Simulation summary

Calculations on YScTe4 (space group C2) with DFT-r2SCAN yield a density of 6.088 g cm⁻³ and a mean nearest-neighbour (NN) spacing of 2.971 Å.
Calculations on AgZnNbO4 (space group I-4) (+1.5% biaxial strain in the (001) plane, other dimensions held) with DFT-PBEsol yield an effective mass of electrons of 0.63 m_0.